Calculations on GaO in P63/mmc with DFT (r2SCAN) yield a formation energy from the elements of -1.61 eV per atom.

With r²SCAN+U, we obtain for V4MnZnK4O14 in C2/m a mass density of 2.90 g/cc and an energy above the lowest-energy combination of other phases of 59 meV atom⁻¹.

Calculations on PdAs2Te2 in R-3m with rev-vdW-DF2 yield a net magnetization of 0.00 μB per atom.

With r²SCAN+rVV10, we obtain for KTlIn2TeSe3 in C2/c a shear modulus of 7 GPa and a Young's modulus E of 20 GPa.

Calculations on AlBe3N3 in P-31m with hybrid DFT (HSE06) yield a formation energy from the elements of -1.09 eV per atom.

Calculations on ZrHfScN3 in I4mm (spin-orbit: if heavy) with Ziman's formula (on r²SCAN's electron-phonon coupling, with PBEsol's spin-orbit correction) yield a temperature coefficient of the phonon-limited resistivity at 300 K (r2SCAN, with any spin-orbit correction) of 0.449 % per K.

Calculations on the BiNaS2 (22-1) surface in C2/c with DFT (r2SCAN) yield a surface formation energy of 0.30 J m⁻².

Calculations on NaCuO2 in Pnnm with Slack's formula on r²SCAN+U's elastic constants yield a κ_L (Slack, 300 K) of 4.5 W/(m·K).

With r²SCAN+U, we obtain for Na6SrCaFe4(PO4)6 in R-3 a bulk modulus of 100 GPa.

With DFT (r2SCAN), we obtain for NbTaC2 in P4/mmm a shear modulus of 224 GPa and a Young's modulus E of 547 GPa.

Calculations on CoAlB2O6 in P2/c with DFT (r2SCAN) yield a computed band gap E_g of 1.51 eV.

Calculations on Ra4Ba4PtHf7O24 in P-43m with r²SCAN+rVV10 yield a shear modulus of 111 GPa and a Young's modulus E of 274 GPa.

Calculations on LiCuB3N3I2 in P2 with r²SCAN+rVV10 yield a computed Kane energy parameter of the lowest vertical band-to-band transition of 0.00 eV.

With an index that was given by hand, we obtain for SnNiHf half-Heusler (gap: HSE06, wavelength: 365, period: 100, width: 30, height: 150) (remark: a lower bound, with an index that was given by hand) a wire-grid polarizer extinction ratio at 365 nm of 67.6 dB.

Calculations on Be3CuBS5 in C2221 with DFT (r2SCAN) yield a volume per atom of 14.3 Å³ per atom.

Calculations on Na2(N3)Cl in R-3m with DD-r²SCANH yield a computed band gap E_g of 8.03 eV.

Calculations on the (110) surface of CdZnSn2As4 in I-4 with r²SCAN+rVV10 yield a surface formation energy of 0.73 J m⁻².

With hybrid DFT (HSE06), we obtain for Al3Mg2O6 in I-43m a net magnetization of 0.00 μB per atom.

With r²SCAN+rVV10, we obtain for HgBaTe2 in I-42d a volume per atom of 36.6 Å³ per atom.

With r²SCAN+rVV10, we obtain for BeAlAsSe in R3m a mass density of 3.91 g/cc, an energy above the lowest-energy combination of other phases of 75 meV atom⁻¹ and an atomisation energy per atom of 4.05 eV per atom.

Calculations on MoNbTaSi6 in P3112 with r²SCAN, with independent particles yield a film extinction coefficient at 365 nm of 2.43 and a n_film(365 nm) of 4.07.

Calculations on the tetragonal WPbO4 (213) surface with r²SCAN+U yield a surface formation energy of 0.35 J m⁻².

With DFT (r2SCAN), we obtain for KTaB2O6 in R-3 a formation energy from the elements of -2.77 eV per atom.

With HSE06+D3, we obtain for GeAsSe in Pnna a formation energy from the elements of -0.18 eV per atom.